Calculated properties

thermal W ALD on W(110) with W((CH3)3CN)2(N(CH3)2)2 as the precursor and then B2H6 as the co-reactant, doses: 10 Pa for 2 s then 100 Pa for 10 s, with 5 s purges
functional: a mean-field microkinetic model on RPBE//rev-vdW-DF2 (worse than guessing on published processes)
remark: this model missed its lab check; the model has no sink for the precursor's carbon, so any that stays limits growth; no growth of W, with solid WB4 favoured; that may be false, as this functional puts deposition too far uphill
net growth per cycle (GPC) of W at 100 °C: 0.00 atoms/nm²